First-principles data

BEEF-vdW run on monoclinic Mg₂CdSnTe₄ (space group P2/m, no. 10) finished: Debye temperature from elastic wave velocities = 217.2 K
DFT-LDA run on monoclinic Ba₂HgO₂Cl₂ (space group C2/m, no. 12) finished: Debye temperature from elastic wave velocities = 205.1 K
r²SCAN run on MgPbSn4Se3S3 (space group P2/m) finished: Debye temperature from elastic wave velocities = 252.2 K
GGA-PBEsol run on monoclinic LaLuSi₂O₇ (space group C2, no. 5) finished: Debye temperature from elastic wave velocities = 425.8 K
GGA-PBEsol run on tetragonal RbNaMg₂As₂ (space group P4mm, no. 99) finished: Debye temperature from elastic wave velocities = 235.2 K
GGA-PBEsol run on tetragonal ScGa₅N₆ (space group P4̄m2, no. 115) finished: Debye temperature from elastic wave velocities = 545.2 K
GGA-PBEsol run on trigonal Ti₂Ge₃C₅ (space group P3m1, no. 156) finished: Debye temperature from elastic wave velocities = 603.2 K
r²SCAN run on orthorhombic Hf₄CN₃ (space group Pmmm, no. 47) finished: Debye temperature from elastic wave velocities = 536.6 K
GGA-PBEsol run on orthorhombic HgCdZn₂Se₄ (space group Pmm2, no. 25) finished: Debye temperature from elastic wave velocities = 204.8 K
PET-OMat-S (machine-learned potential) run on orthorhombic SnPb₃S₃Se (space group Pmmm, no. 47) finished: Debye temperature from elastic wave velocities = 208.1 K
PET-MAD-S 1.6 (machine-learned potential) run on monoclinic Al₂BNP₂ (space group Cm, no. 8) finished: Debye temperature from elastic wave velocities = 757.8 K
GGA-PBEsol run on tetragonal RuRhGa₂ (space group P4/mmm, no. 123) finished: Debye temperature from elastic wave velocities = 430.6 K
GGA-PBEsol run on Hf2In (space group P63/mmc) finished: Debye temperature from elastic wave velocities = 247.0 K
GGA-PBEsol run on orthorhombic BaF₂ (space group Pnma, no. 62) finished: Debye temperature from elastic wave velocities = 234.7 K; vs measured: BaF2 (cubic, Fm-3m): Debye temperature = 282 K
HISS run on Be2MgCdSe4 (space group I-4) finished: Debye temperature from elastic wave velocities = 318.1 K
GGA-PBEsol run on monoclinic NaAuPbTe₂ (space group P2/c, no. 13) finished: Debye temperature from elastic wave velocities = 121.7 K
GGA-PBEsol run on KLi2SbS4 (space group I-42m) finished: Debye temperature from elastic wave velocities = 267.2 K
GGA-PBEsol run on VGe2 (space group I4/mmm) finished: Debye temperature from elastic wave velocities = 523.4 K
GGA-PBEsol run on hexagonal TiPdGe (space group P6̄m2, no. 187) finished: Debye temperature from elastic wave velocities = 378.9 K
GGA-PBEsol run on monoclinic ordered NbAs₀.₂₅P₀.₇₅ (space group Cm, no. 8) finished: Debye temperature from elastic wave velocities = 523.6 K
DFT-LDA run on rhombohedral Ba₂SrB₂O₆ (space group R3̄m, no. 166) finished: Debye temperature from elastic wave velocities = 361.8 K
GGA-PBEsol run on tetragonal LuTi₂Al₄ (space group I4/mmm, no. 139) finished: Debye temperature from elastic wave velocities = 460.6 K
GGA-PBEsol run on EuPtSn2Si (space group I4mm) finished: Debye temperature from elastic wave velocities = 222.2 K
HSE run on tetragonal YScCu (space group I4mm, no. 107) finished: Debye temperature from elastic wave velocities = 322.0 K
GGA-PBEsol run on orthorhombic Hf₂Ti₂CN₃ (space group Pmmm, no. 47) finished: Debye temperature from elastic wave velocities = 657.3 K
GGA-PBEsol run on rhombohedral CaYPS (space group R3m, no. 160) finished: Debye temperature from elastic wave velocities = 435.1 K
GGA-PBEsol run on rhombohedral ordered Mg₀.₆Zn₀.₄Se (space group R3̄m, no. 166) finished: Debye temperature from elastic wave velocities = 336.4 K
GGA-PBEsol run on tetragonal RbGaO₂ (space group I4̄2d, no. 122) finished: Debye temperature from elastic wave velocities = 322.6 K
GGA-PBEsol run on orthorhombic Hf₂CoSn₃ (space group Cmmm, no. 65) finished: Debye temperature from elastic wave velocities = 215.0 K
GGA-PBEsol run on Mg4Te5O3 (space group R3) finished: Debye temperature from elastic wave velocities = 217.3 K
GGA-PBEsol run on monoclinic Sr₆AsN (space group C2/m, no. 12) finished: Debye temperature from elastic wave velocities = 180.5 K
r²SCAN run on orthorhombic In₃NPAs (space group Imm2, no. 44) finished: Debye temperature from elastic wave velocities = 289.3 K